At the hybrid DFT (HSE06) level, LaMnSiN<sub>3</sub> [Cm] shows a calculated least direct gap of 2.75 eV and a density of 5.46 g/cm³.

According to DFT-PBE, BeAlVO4 [C2/m] has a formation energy of -2.54 eV per atom.

At the r2SCAN+rVV10 level, fluorite-type NiSi<sub>2</sub> shows a bulk modulus of 166 GPa.

At the r2SCAN+U level, NaSiBO4 [P-3] shows a calculated band gap of 6.59 eV.

At the r2SCAN+rVV10 level, LiPbF<sub>3</sub> [P6<sub>3</sub>mc] shows a density of 7.53 g/cm³, an energy above competing phases of 18 meV/atom and a cohesive energy of 4.29 eV/atom.

At the hybrid DFT (HSE06) level, CaB2O4 [Pbcn] shows a calculated band gap of 7.03 eV.

According to r2SCANh, Ca<sub>2</sub>YNbO<sub>6</sub> [R-3] has a volume of 13.7 Å³ per atom.

According to r2SCAN0, LiCl [F-43m] has a calculated band gap of 8.50 eV. As measured, LiCl (rock salt, Fm-3m) has a band gap of 9.4 eV (mostly low-temperature values).